DFT results

amorphous InGaZnO4 quenched at 270 K/ps, Zn atom (bonded to 4 O; 3.78 Å from the defect) at an O vacancy holding one H (charge +1; as H on metal; the missing O was bonded to 1 In and 2 Zn; nearest metals Zn at 1.8 Å, In at 2.2 Å, Zn at 2.3 Å, In at 2.8 Å and Ga at 3.1 Å) by r2SCAN (remark: such values missed their lab check; a learned potential made the glass; includes a lasting rearrangement of the glass) => quadrupole coupling C_Q of ⁶⁷Zn 32.0 MHz, field-gradient asymmetry η 0.23